Computed values

* reaction Ni(tmeda)Cl2(g) + CH3CH(CH3)OH(g) → Ni(s) + tmeda(g) + CH3C(CH3)O(g) + 2 HCl(g), tmeda: tetramethylethylenediamine: RPBE//rev-vdW-DF2 (remark: this method missed its lab check, putting depositions too far uphill) reaction energy from total electronic energies 0.91 eV, ΔG at 200 °C with each gas at 1 bar -1.03 eV, ΔG at 300 °C with each gas at 1 bar -1.36 eV, ΔG at 400 °C with each gas at 1 bar -1.69 eV